| Formula | Symmetry | System | Theory | Result |
|---|---|---|---|---|
| RbCa4AsO3 | P-6m2 | - | MACE-MPA-0 (machine-learned potential) | elastic constant C44 6.82 GPa; Poisson's ratio from the Hill-averaged bulk and shear moduli 0.331; isotropic aggregate VP 4.234 km s⁻¹; isotropic aggregate VS 2.129 km s⁻¹; θD from elastic constants 243.3 K |
| Ti₂ZrPb₃O₉ | Cmmm | under 3 GPa pressure | LDA+U | theoretical energy band gap 2.41 eV |
| ZrHfS₂Se₂ | P3m1 | biaxially strained by -1.2% in the (0001) plane | PBE+D3(BJ) | lattice parameter along the a axis 3.627 Å; cell length c 11.86 Å; mass per unit volume 6.047 g/cc; mean nearest-neighbour distance 2.579 Å; shortest Zr–X distance (X in the first shell) 2.539 Å; longest Zr bond length in the first coordination shell 2.680 Å |
| CoMoZrSi₂ | I4̄m2 | - | DFT (PBEsol) | magnetic moment per atom 0.19 μB per atom |